DFT results

According to PBE, Ag<sub>2</sub>GdCaGe<sub>2</sub> (P3m1) has a density of 6.94 g/cm³, an energy above competing phases of 44 meV/atom, a cohesive energy of 3.55 eV/atom and a states at Fermi level of 0.49 per eV per atom.